First-principles data

Crystal, Space group, System, Method, Remark, Highest optical phonon frequency at Γ [1/cm]
SnTaTiSe6, "P3m1, trigonal", in the HfTaSnSe6 lattice, r²SCAN+D3(BJ), without LO-TO splitting, 285